Computed values

- TaON [C2/m]: r²SCAN high-frequency dielectric constant 6.72, lowest zone-center optical phonon frequency 71 cm⁻¹, frequency of the highest optical mode at the Γ point (LO–TO splitting included) 1033 cm⁻¹
- monoclinic InTaO4: r²SCAN high-frequency dielectric constant 4.50, lowest zone-center optical phonon frequency 108 cm⁻¹, frequency of the highest optical mode at the Γ point (LO–TO splitting included) 817 cm⁻¹
- Sr2P2O7 [P-1]: HSE high-frequency dielectric constant 2.58, lowest zone-center optical phonon frequency 42 cm⁻¹, frequency of the highest optical mode at the Γ point (LO–TO splitting included) 1233 cm⁻¹
- TiW2O8 [C2/m]: r²SCAN (remark: relaxed again to a c axis 6% longer than its try's) high-frequency dielectric constant 4.60, lowest zone-center optical phonon frequency 33 cm⁻¹
- Y2O2(O2) [C2/m]: r²SCAN high-frequency dielectric constant 3.88, lowest zone-center optical phonon frequency 139 cm⁻¹, frequency of the highest optical mode at the Γ point (LO–TO splitting included) 885 cm⁻¹
- PbNiIO6 [P312]: HSE high-frequency dielectric constant 4.80, lowest zone-center optical phonon frequency 78 cm⁻¹, frequency of the highest optical mode at the Γ point (LO–TO splitting included) 738 cm⁻¹
- Sr3Ga2O6 [I4/mmm]: HSE high-frequency dielectric constant 3.56, lowest zone-center optical phonon frequency 85 cm⁻¹, frequency of the highest optical mode at the Γ point (LO–TO splitting included) 704 cm⁻¹
- Ca3Ga3TaSi2O14 [P321]: r²SCAN high-frequency dielectric constant 3.28, lowest zone-center optical phonon frequency 52 cm⁻¹, frequency of the highest optical mode at the Γ point (LO–TO splitting included) 1038 cm⁻¹